Computed values

## (11-20)-oriented rhombohedral CaYSeS surface (#160), film thickness 7.9 Å
r2SCAN+rVV10 results
specific surface energy: 1.21 J m⁻²

## (100)-oriented tetragonal ordered Hf0.5Zr0.5NbSi surface (#107), film thickness 5.7 Å
DFT-r2SCAN results
specific surface energy: 2.47 J m⁻²